DFT results

| crystal | space group | functional | density of states within about 0.2 eV of the Fermi level [states/eV per atom] |
|---|---|---|---|
| Mg2Sc2Ta | I4/mmm | LDA | 1.025 |